Simulation summary

Formula, Space group, Theory, Result
ordered Hf₀.₂₅Zr₀.₇₅N, Cmmm, GGA-PBE, N(E) within ~0.2 eV of E_F 0.342 states/eV per atom
SnSi₂C₃, P3m1, rev-vdW-DF2, N(E) within ~0.2 eV of E_F 0.311 states/eV per atom
Au2AgSb, P-6m2, WC, N(E) within ~0.2 eV of E_F 0.440 states/eV per atom; Fermi velocity averaged over the Fermi surface 8.338 10⁵ m/s
Cd₃B₂Ge₃C₂, P6̄m2, LDA, N(E) within ~0.2 eV of E_F 0.340 states/eV per atom